Simulation summary

F-covered monoclinic ZrO$_2$($\bar{1}$11), 18.0 F atoms/nm², top Zr atom (originally bonded to 6 F; already out on the surface, 6.4 Å from its lattice site) carrying 4 acac (the surface has 4 F fewer), reconstructed surface, 1.33 nm² cell; r2SCAN+rVV10 (remark: a state may be metastable; crowded by its periodic images; the surface has many rebuilt forms, and lower ones may exist; the surface is metastable, as it has a lower form); atoms-in-molecules (AIM) Bader charge of Zr: 2.81 e; overall QTAIM (Bader) charge of the ligands: -2.45 e; displacement of the Zr atom away from the surface: 0.00 Å; minimum Zr-surface bond length: 2.15 Å; CN of Zr to the surface (remaining bonds, excluding ligands): 2